Within LAK, AlPSi in No. 156 is found to have a calculated smallest direct gap of 2.708 eV.